| Crystal | Space group | System | Functional | Bader charge on a single O atom at 1.3 Å from the defect centre [e] | Bader charge on a single O atom at 2.1 Å from the defect centre [e] | Bader charge on a single O atom at 2.2 Å from the defect centre [e] | Bader charge on a single Si atom at 2.6 Å from the defect centre [e] | Bader charge on a single O atom at 2.6 Å from the defect centre [e] | Average Bader charge of 2 O atoms 2.9 Å from the defect center [e] |
|---|---|---|---|---|---|---|---|---|---|
| alpha-quartz SiO2 | P3221 | Ge on Si's site next to interstitial Na, charge +1 | r²SCAN | -1.48 | -1.46 | -1.45 | 3.25 | -1.64 | -1.64 |